Computed values

Task: estimate the r²SCAN+rVV10//rev-vdW-DF2 result for SiH3N(C(CH3)(NCH3))(CH3)* → Me-amd* + SiH3* on Si-terminated RhSi(011) (MnP-type, b < a < c) (Me-amd: N,N'-dimethylacetamidinate) (remark: not checked against measurements).
Answer: ΔE_r (each adsorbed species calculated separately) -1.23 eV

Task: estimate the optB88-vdW//rev-vdW-DF2 result for Zn(C2H5)2* + MoF6* → Zn(C2H5)2F* + MoF5* on Mo(110) (remark: this method puts whole depositions too far uphill; an adsorbed state has a lower form, perhaps behind a barrier; a bond is so stretched that an adsorbate may be little more than its pieces).
Answer: ΔE_r (each adsorbed species calculated separately) -1.57 eV

Q: What does r²SCAN on r²SCAN+rVV10 geometries give for the reaction Si-O + NH3 → Si-NH2 + H-O of one molecule with one Si-O bond in amorphous Si2N2O (at one 1.61 Å bond picked as typical, with the attacked Si bonded to 1 O and 3 N, and the leaving O to 2 Si at an angle of 163° to the bond) (remark: the same calculation in r2SCAN+rVV10 missed its lab check on reaction energies; a learned potential made the glass; other bonds change too)?
A: The energy of reaction from the separated gas molecule and glass, negative when energetically favored is 1.35 eV.

Q: What does optB88-vdW//rev-vdW-DF2 give for the step in which adsorbed Ir(CH2CHCHCH2) and adsorbed O react to give adsorbed Ir(CH2CHCCH2) and adsorbed OH on Ir(111) (remark: this method puts whole depositions too far uphill)?
A: The ΔE_r (each adsorbed species calculated separately) is 0.49 eV.

Q: What does rev-vdW-DF2//r²SCAN+rVV10 give for the reaction Mo(NtBu)2(NMe2)2 → Mo(NtBu)(NMe2)2* + NtBu* (Mo(NtBu)2(NMe2)2 = bis(tert-butylimido)bis(dimethylamido)molybdenum) on bare C54 TiSi2(001) surface (1.57 nm² cell) (remark: not checked against measurements; other bonds change too; the slab has a lower form)?
A: The reaction energy from the separated reactants to the adsorbed products, with the surface annealed is -4.31 eV.

Task: estimate the rev-vdW-DF2//r²SCAN+rVV10 result for the reaction H* + H* → H2(g) (recombinative desorption) at neighbouring atoms of two dimers in one row (Si-H and Si-H) on otherwise clean silicon (001)-2×1 surface with one gallium atom just beneath the site (2.36 nm² cell) (remark: not checked against measurements; a bare dimer is flat rather than buckled in some state).
Answer: pre-desorption reaction energy (to adsorbed products) 1.89 eV

Q: What does optB88-vdW//rev-vdW-DF2 give for the reaction Ru(tmm)(CO)* → Ru(tmm)* + CO* on Ru(10-15) (tmm: trimethylenemethane) (remark: this method puts whole depositions too far uphill)?
A: The ΔE_r (each adsorbed species calculated separately) is 0.09 eV.

Task: estimate the rev-vdW-DF2 result for the reaction AlCpCl2* → AlCl2* + (Cp)* on Al-terminated RuAl(100) (remark: this method puts whole depositions too far uphill).
Answer: ΔE_r (each adsorbed species calculated separately) 0.43 eV

Task: estimate the rev-vdW-DF2//r²SCAN+rVV10 result for the ligand transfer O* + NbCl5 → O-NbCl4* + Cl*, which hands Cl to a top In atom (originally bonded to 5 O) on bare bixbyite In2O3(111) surface (1.78 nm² cell) (remark: not checked against measurements; other bonds change too).
Answer: reaction energy ΔE_r from the isolated reactants to the product -3.05 eV and reaction energy from the separated reactants to the product, at the best site found -2.94 eV

Q: What does r²SCAN+rVV10//rev-vdW-DF2 give for the step in which adsorbed CHCHCHCHCHCHCHCH and adsorbed O react to give adsorbed CHCHCHCHCHCHCCH and adsorbed OH on Cu(111) (remark: not checked against measurements)?
A: The ΔE_r (each adsorbed species calculated separately) is -0.02 eV.

Task: estimate the optB88-vdW//rev-vdW-DF2 result for the reaction Ti(N(CH3)2)3(Cp)* → Ti(N(CH3)2)2(Cp)* + N(CH3)2* on Al-terminated Al3Ti(110) (remark: this method puts whole depositions too far uphill).
Answer: ΔE_r (each adsorbed species calculated separately) -1.45 eV

Task: estimate the optB88-vdW//rev-vdW-DF2 result for the surface reaction SiHCH3* → SiCH3* + H* on the Ni-terminated δ-Ni2Si(100) surface (axes b < a < c) (remark: not checked against measurements).
Answer: ΔE_r (each adsorbed species calculated separately) 0.08 eV

Q: What does optB88-vdW//rev-vdW-DF2 give for the surface reaction Ta(HBr)NBr* → TaNBr* + HBr* on the N termination of ε-phase TaN(10-11) (remark: this method puts whole depositions too far uphill)?
A: The ΔE_r (each adsorbed species calculated separately) is -0.32 eV.

Task: estimate the RPBE//rev-vdW-DF2 result for Ti(NH)I3* → TiI3* + NH* on N/Ti-terminated TiN(100) (remark: this method puts whole depositions too far uphill).
Answer: ΔE_r (each adsorbed species calculated separately) 1.66 eV

Task: estimate the optB88-vdW//r²SCAN+rVV10 result for the reaction [C2H2O2]H* + RuO4 → [C2H2O2]ORuO2(OH)* at a full inhibitor layer of acetic acid (bound by AcOH + NH2* → C2H3O2* + NH3; 4.3 per nm²) on non-crystalline Si3N4 with 4.3 surface NH2 and 4.3 surface NH per square nanometer (1.16 nm² cell) (remark: not checked against measurements; its edge-sharing tetrahedra may be unusually reactive; one patch of a glass that a learned potential made; the slab has a lower form).
Answer: ΔE_r for forming the adsorbed products from the non-interacting reactants -0.99 eV

Q: What does optB88-vdW//rev-vdW-DF2 give for TaI2(a) + H(a) → TaI(a) + HI(a) on Al3Ta(110) (Al-terminated) (remark: this method puts whole depositions too far uphill)?
A: The ΔE_r (each adsorbed species calculated separately) is 1.92 eV.

Q: What does rev-vdW-DF2 give for the H2O* + Cl* → HCl* + OH* step on the (100) surface of CoSi with mixed Co/Si termination (remark: not checked against measurements)?
A: The ΔE_r (each adsorbed species calculated separately) is 0.53 eV.

Task: estimate the HSE06-D3(BJ)//r²SCAN+rVV10 result for the reaction O-H* + MoO2Cl2 → O-MoO2Cl* + HCl at a full inhibitor layer of ethanol (bound by EtOH + OH* → C2H5O* + H2O; 5.9 per nm²) on amorphous HfO2 with 6.7 OH per 100 Å² of surface (1.19 nm² cell) (remark: not checked against measurements; a surface atom is drawn up, over an unknown barrier; one patch of a glass that a learned potential made; the separated products may be too high).
Answer: ΔE_r for non-interacting reactants going to non-interacting products 0.58 eV

Q: What does PBE0-D3(BJ) on r²SCAN+rVV10 geometries give for the reaction Si-O + HCl → Si-Cl + H-O of one molecule with one Si-O bond in amorphous organosilicate dielectric (SiCOH) averaging 0.67 methyl groups per silicon atom (simulated as Si27C18O45H54) (lowest found in a search over such bonds) (remark: the same calculation in r2SCAN+rVV10 missed its lab check on reaction energies; the glass is a bond-switching model)?
A: The energy of reaction from the separated gas molecule and glass, negative when energetically favored is -0.23 eV.

Q: What does ωB97M-V//r²SCAN+rVV10 give for the reaction Ru(tmm)(CO)3 → Ru(tmm)(CO)2* + CO (Ru(tmm)(CO)3 = tricarbonyl(trimethylenemethane)ruthenium) at a full inhibitor layer of butanethiol (bound by BuSH + OH* → C4H9S* + H2O; 3.0 per nm²) on hydroxylated monoclinic ZrO2(-111), with 4.5 bridging OH per nm² (1.33 nm² cell) (remark: not checked against measurements; a spectator ligand has slipped on or left its metal; the separated products may be too high)?
A: The ΔE_r for non-interacting reactants going to non-interacting products is 1.10 eV.

Task: estimate the rev-vdW-DF2//r²SCAN+rVV10 result for the reaction H* + H* → H2(g) (recombinative desorption) at neighbouring atoms of two dimers in one row (Si-H and Si-H) on otherwise clean Si(001)-2×1, calculated in a cell of four dimers (1.18 nm² cell) (remark: not checked against measurements; a bare dimer is flat rather than buckled in some state; a state with two lone dangling bonds may have a lower, spin-polarized form).
Answer: ΔE_rxn (separated products) 1.52 eV and pre-desorption reaction energy (to adsorbed products) 1.94 eV

Q: What does optB88-vdW//rev-vdW-DF2 give for H loss from cyclo[CH(CH2CH3)CH2CH2CH2CH2]* to the surface, giving cyclo[C(CH2CH3)CH2CH2CH2CH2]* + H*, on Rh(111) (remark: not checked against measurements)?
A: The ΔE_r (each adsorbed species calculated separately) is 0.30 eV.

Q: What does ωB97M-V//r²SCAN+rVV10 give for the ligand transfer F* + BCl3 → Cl* + BFCl2, which hands Cl to a top Al atom (originally bonded to 3 O and 3 F; already with 1 Cl in place of as many F) on fluorinated α-Al2O3(0001) with 15.3×10¹⁴ F/cm² (1.37 nm² cell) (remark: not checked against measurements; a surface atom is also pulled from its site)?
A: The reaction energy from the separated reactants to the adsorbed products, before desorption is 1.74 eV.

Q: What does optB88-vdW//rev-vdW-DF2 give for the dissociation of adsorbed SiH2N(CH3)2 to adsorbed N(CH3)2 and SiH2 on Si-terminated HfSi(210) (lattice constants b < c < a) (remark: not checked against measurements)?
A: The ΔE_r (each adsorbed species calculated separately) is 0.37 eV.

Task: estimate the rev-vdW-DF2//r²SCAN+rVV10 result for the reaction O-H* + Hf(NEtMe)4 → O-Hf(NEtMe)3* + HNEtMe (Hf(NEtMe)4 = tetrakis(ethylmethylamido)hafnium) on amorphous SiO2 with a methylated surface, used as a model of SiOCH, having 2.8 Si-CH3 and 1.4 OH per square nanometer (1.45 nm² cell) (remark: not checked against measurements; one patch of a glass that a learned potential made; the slab may have a lower form).
Answer: ΔE_r for forming the adsorbed products from the non-interacting reactants -2.27 eV, ΔE_r for non-interacting reactants going to non-interacting products -1.34 eV, reaction energy including product desorption, relative to the separated reactants, with the surface annealed -1.52 eV and energy required to desorb the gaseous product 0.93 eV

Task: estimate the r²SCAN on r²SCAN+rVV10 geometries result for the reaction Si-O + H2O → Si-OH + H-O of one molecule with one Si-O bond in non-crystalline MgSiO3 (at one 1.6 Å bond picked for a low transition state, with the attacked Si bonded to 4 O, and the leaving O to 1 Si and 3 Mg at angles of 116°, 118° and 139° to the bond) (remark: the same calculation in r2SCAN+rVV10 missed its lab check on reaction energies; a learned potential made the glass; other bonds change too; the search is unsure in glasses with a metal; the attacked bond doesn't fully break; counted from a lower form of the glass).
Answer: energy of reaction from the separated gas molecule and glass, negative when energetically favored 0.02 eV

Task: estimate the RPBE//rev-vdW-DF2 result for the reaction Ni(iPr-amd)2* → Ni(iPr-amd)* + iPr-amd* on Si-terminated NiSi2(111) (iPr-amd: N,N'-diisopropylacetamidinate) (remark: this method puts whole depositions too far uphill).
Answer: ΔE_r (each adsorbed species calculated separately) -2.35 eV

Task: estimate the r²SCAN+rVV10 result for the etch step (*N)2(*NH)GaCl → the surface without it + GaCl(g) (GaCl leaving; once the site has reacted with 1 HCl) on bare GaN(10-10) slab (0.99 nm² cell) (remark: not checked against measurements).
Answer: ΔE_rxn (to separated products) 6.64 eV and desorption energy E_des of the volatile product 3.13 eV

Q: What does optB88-vdW//rev-vdW-DF2 give for the reaction SiCH3* + H* → CH4* + Si* on Si-terminated TiSi(210) (axes b < c < a) (remark: not checked against measurements)?
A: The ΔE_r (each adsorbed species calculated separately) is -0.17 eV.

Q: What does RPBE//rev-vdW-DF2 give for the reaction WOCl4* + Al* → WOCl3* + AlCl* on W(110) (remark: this method puts whole depositions too far uphill)?
A: The ΔE_r (each adsorbed species calculated separately) is -1.66 eV.

Q: What does optB88-vdW//rev-vdW-DF2 give for the reaction MoO2(NH3)Br2* → MoO2(NH2)Br2* + H* on Mo/N-terminated β-Mo2N(001) (remark: this method puts whole depositions too far uphill)?
A: The ΔE_r (each adsorbed species calculated separately) is 0.28 eV.

Q: What does r²SCAN on r²SCAN+rVV10 geometries give for the reaction Si-CH3 + HF → Si-F + CH4 of one molecule with one Si-CH3 bond in methyl-terminated OSG (SiCOH) with Me/Si = 1.0 (Si22C22O33H66 cell) (at one 1.85 Å bond picked for a low transition state, with the attacked Si bonded to 2 O and 2 C, and the leaving C to 3 H and 1 Si at angles of 111°, 111° and 113° to the bond) (remark: the same calculation in r2SCAN+rVV10 missed its lab check on reaction energies; the glass is a bond-switching model)?
A: The final-state energy relative to the free reactant molecule and pristine glass (by-product in the gas phase, negative if exoergic) is -1.76 eV.